Simulation summary

DFT-r2SCAN predicts that ZnGa2S4 [Fd-3m] (remark: without LO-TO splitting) has a top zone-centre optical mode of 397 cm-1.
DFT-HSE06 predicts that LiPaUO6 [#60] has a heat of formation of -3.26 eV per atom.
DFT-r2SCAN predicts that V2Mn6Ru16CuAl6Si [#225] has a bulk elastic modulus of 234 GPa.
DFT-r2SCAN predicts that Ba2ReO3N [#71] has a site magnetic moment (max.) of 0.40 μ_B, a volume magnetization μ_0M of 0.00 T, a magnitude of the spin polarisation P at the Fermi energy of 0.00 % and a min(E_non-FM) − E_FM of -65 meV per magnetic atom.
DFT-r2SCAN gives Na3FeSc2Ir2O9 [#187] (remark: the magnetic order is undecided) a magnetization M of 0.10 μB per atom.
r2SCAN+rVV10 predicts that GeSiN2S [#5] has a V/N of 14.5 A^3/atom.
DFT-r2SCAN predicts that Ba2Ag4O3 [#65] has a density of 6.98 g/cm3, a formation energy ΔE_cp relative to the most competing phases of 212 meV atom⁻¹, a cohesive energy per atom of 3.83 eV per atom and a DOS at the Fermi level of 0.08 per eV per atom.
DFT-r2SCAN predicts that La3Os3O11 [#201] (along: 1 0 0) has a theoretical tensile strength along a cube axis of 14.0 GPa and a critical tensile strain ε_c at peak stress of 7 %.
DFT-r2SCAN gives Fe2Rh3BeAl4 [P4/mmm] a magnetization M of 0.00 μB per atom.
DFT-r2SCAN predicts that Y4GaN5 [#166] has a computed energy gap of 1.14 eV.
DFT-r2SCAN predicts that CaTiNb2N5 [#11] has a computed energy gap of 0.00 eV.
r2SCAN+rVV10 predicts that CuSeO4 (copper selenate) [#62] has a computed minimum vertical gap between the valence and conduction bands of 1.25 eV.
r2SCAN+rVV10 predicts that CuIn3Te5 [C2] has a heat of formation of -0.38 eV per atom.
DFT-r2SCAN predicts that the (111) surface of W2MoSi3 [P4/nmm] has an E_vac − E_F of 4.76 eV.
DFT-r2SCAN gives SrNi5 [#63] a heat of formation of 0.03 eV per atom.
DFT-r2SCAN gives tetragonal perovskite strontium zirconate a density of 5.41 g/cm3, a formation energy ΔE_cp relative to the most competing phases of 10 meV atom⁻¹ and a cohesive energy per atom of 6.78 eV per atom. In experiments on it, the density is 5.3 g/cm³ (tetragonal perovskite, 1173 K, theoretical density).
DFT-r2SCAN gives MoIrAl3 [#164] a heat of formation of -0.38 eV per atom.
DFT-r2SCAN gives SrMo2O5 [#156] a density of 5.96 g/cm3, a formation energy ΔE_cp relative to the most competing phases of 96 meV atom⁻¹, a cohesive energy per atom of 5.82 eV per atom and a DOS at the Fermi level of 0.06 per eV per atom.
DFT-r2SCAN gives Ca2Ni2O5 [Pbam] a heat of formation of -1.99 eV per atom.
r2SCAN+rVV10 gives Sn3S5 [#63] a magnetization M of 0.00 μB per atom.
r2SCAN+U gives a (101) slab of Sr2NiIrO6 [#14] a surface energy γ of 1.18 J/m².
derived from r2SCAN and from the RPA on formation and cohesion (on r2SCAN's orbitals) gives TaVO3F4 [#156] an absolute deviation of the functional's formation energy E_f from the RPA value of 0.24 eV per atom.
r2SCAN+U gives BaCuFeF6 [#19] a V/N of 14.6 A^3/atom.
r2SCAN+rVV10 predicts that NiFeAl2S5 [#12] has a magnetization M of 0.04 μB per atom.
r2SCAN+U gives SrMo2O4 [#141] a site magnetic moment (max.) of 1.77 μ_B, a volume magnetization μ_0M of 0.00 T and a min(E_non-FM) − E_FM of -42.3 meV per magnetic atom.
r2SCAN+U gives MoF3 [Pm-3m] a G-modulus of 37 GPa and a Young's modulus of 100 GPa.
r2SCAN+U predicts that ZnCo3Fe7GeO16 [#8] has a magnetization M of 0.82 μB per atom.
r2SCAN+U predicts that Ba8V7O22 [#12] (remark: the magnetic order is undecided) has a magnetization M of 0.19 μB per atom.
r2SCAN+U predicts that Mn2MoTc2F15 [#9] has a magnetization M of 0.00 μB per atom.
DFT-r2SCAN gives Au2Ga3Al [#224] a density of 9.44 g/cm3, a formation energy ΔE_cp relative to the most competing phases of 11 meV atom⁻¹, a cohesive energy per atom of 3.42 eV per atom and a DOS at the Fermi level of 0.29 per eV per atom.
DFT-r2SCAN gives Y2IrO5 [#115] a V/N of 12.8 A^3/atom.
r2SCAN+U gives La2NiMnO6 (lanthanum nickel manganite) [#14] a density of 6.93 g/cm3 and a formation energy ΔE_cp relative to the most competing phases of -49 meV atom⁻¹.